r2SCAN predicts that Gd$_2$O$_3$ in R$\bar{3}$m has a shear modulus of 32 GPa and a Young's modulus of 89 GPa. As measured, Gd2O3 (monoclinic, C2/m) has a shear modulus of 58 GPa (polycrystal, 293 K, zero porosity, read from graph). As measured, Gd2O3 (phase not stated) has a Young's modulus of 124 GPa (ceramic, containing about 2% Tb, sintered at 1500 C).
HSE06 predicts that Zr$_2$HfN$_4$ in Cmcm has a calculated band gap of 0.75 eV.